Simulation summary

1. interfacial diffusion of O at the Ir(111)/TaN(0001) coincidence interface with Ta-terminated WC-type TaN, 16:13 lattice match, 13.9° rotation, strains of 2.7% and 2.7% in TaN: DFT (PBEsol) (remark: the same calculation in r2SCAN missed its lab check; an idealized interface) migration barrier of the interstitial O (along [-101]) 2.69 eV, migration barrier of the interstitial O (along [1-21]) 2.69 eV